Calculated properties

formula, space group, case, method, result
Ba₂SnPbO₆ (barium tin lead oxide), No. 12, uniaxial strain ε = -1% along [100], DFT (PBEsol), "energy relative to the unstrained cell 0.828 meV/atom; uniaxial stress, positive in tension -1.794 GPa"
In₄Al₂PSb₅, No. 156, "+3% (0001) biaxial strain, out-of-plane dimension fixed", HSE06 hybrid DFT, "energy relative to the unstrained cell 19.85 meV/atom; mean in-plane stress, positive in tension 3.147 GPa"
Ba₄SbICl₄, No. 8, uniaxial strain ε = +1% along [010], DFT (PBEsol), "energy relative to the unstrained cell 0.307 meV/atom; uniaxial stress, positive in tension 0.265 GPa"
beta-cristobalite SiO₂, No. 122, (001) plane strained biaxially by -0.8%, non-SCC DFTB (tight binding), "energy relative to the unstrained cell 0.217 meV/atom; mean in-plane stress, positive in tension -0.309 GPa"
CaAg2GeS4, I222, +1.5% uniaxial strain along [100], DFT-LDA, "energy relative to the unstrained cell 0.886 meV/atom; uniaxial stress, positive in tension 0.902 GPa"
SnPtS₂Se₂, No. 164, (0001) plane strained biaxially by -2%, rev-vdW-DF2, "energy relative to the unstrained cell 7.478 meV/atom; mean in-plane stress, positive in tension -2.706 GPa"
CsHO, No. 36, (001) plane strained biaxially by -1.5%, r2SCAN meta-GGA, "energy relative to the unstrained cell 0.872 meV/atom; mean in-plane stress, positive in tension -0.504 GPa"
InGa3P3Sb, R3m, +1% biaxial strain in the (0001) plane, DFT (PBEsol), "energy relative to the unstrained cell 2.112 meV/atom; mean in-plane stress, positive in tension 1.421 GPa"